Simulation summary

melt-quenched amorphous Hf16.67Si16.67O66.67, Lu_Hf defect, site-averaged; HSE06 (remark: this method missed its lab check; a learned potential made the glass; only 1 of 6 sites gave a value); vertical CTL (-1 → 0) vs. VBM 0.16 eV; E_CBM − ε_vert(-1→0) 5.72 eV
melt-quenched amorphous Al25Hf12.5O62.5, As_Hf defect, site-averaged; HSE06 (remark: this method missed its lab check; a learned potential made the glass); vertical CTL (+1 → 0) vs. VBM 5.19 eV; E_CBM − ε_vert(+1→0) 0.54 eV; vertical CTL (0 → +1) vs. VBM 0.84 eV; E_CBM − ε_vert(0→+1) 4.89 eV; vertical CTL (0 → -1) vs. VBM 3.87 eV; E_CBM − ε_vert(0→-1) 1.86 eV